Li$_{2}$CuBi intermetallic (Fm$\bar{3}$m)
functional: LDA
density of states N(E) averaged over approximately E$_{F}$ ± 0.2 eV: 0.325 states/eV per atom
Fermi-surface average of v$_{F}$: 7.483 10⁵ m/s
elastic tensor component C$_{11}$: 46.53 GPa
elastic tensor component C$_{12}$: 54.20 GPa
elastic tensor component C$_{44}$: 44.09 GPa

MoGeSi (I4mm)
functional: PBEsol
volume: 14.1 Å3/atom

B2 AuZn, biaxially strained by +2% in the (001) plane, cell otherwise fixed
functional: PET-MAD-S 1.6 (machine-learned potential)
remark: without LO-TO splitting
top zone-centre optical mode: 115 cm^-1

WMo$_{3}$S$_{6}$Se$_{2}$ (Pm)
functional: GFN1-xTB (tight binding)
remark: doubtful: it relaxed to a cell whose proportions differ from the given one's by over 8%
volume: 18.0 Å3/atom

titanium iridium niobium oxide (TiIr$_{2}$NbO$_{8}$) (Cmmm), at 12 GPa
functional: r2SCAN
cell parameter a: 6.398 Å
b-axis lattice constant: 6.417 Å
lattice constant c: 6.180 Å
ρ$_{calc}$: 8.551 g/cm3
average nearest-neighbour interatomic distance: 1.959 Å
shortest Ti–neighbor distance in the first coordination shell: 1.930 Å

Sn2SiS4 (P21/c), +3% uniaxial strain along [010]
functional: rev-vdW-DF2
computed minimum direct energy gap: 1.924 eV
measured: unstrained Sn2SiS4 (monoclinic, P21/c): band gap 2.0 eV

titanium zirconium molybdenum silicide (Ti$_{2}$ZrMoSi$_{4}$) (C2/m)
functional: PBE
volume: 15.9 Å3/atom

Ta2W3 (Fmmm), +1% uniaxial strain along [100]
functional: PBEsol
cell parameter a: 3.212 Å
b-axis lattice constant: 4.544 Å
lattice constant c: 22.53 Å
ρ$_{calc}$: 18.45 g/cm3
average nearest-neighbour interatomic distance: 2.737 Å
shortest Ta–neighbor distance in the first coordination shell: 2.778 Å